Crystal, Symmetry, System, Functional, Half the trace of the surface stress tensor (tensile positive) [N/m]
Pt5GaP(100) surface, No. 123, terminated by a half-occupied layer of Pt2Ga over Pt3P, r2SCAN meta-GGA, 1.2
Na2Se2, P63/mmc, "(10-11) surface, ending in half a plane of Na over Na and Se", r2SCAN+rVV10, 0.1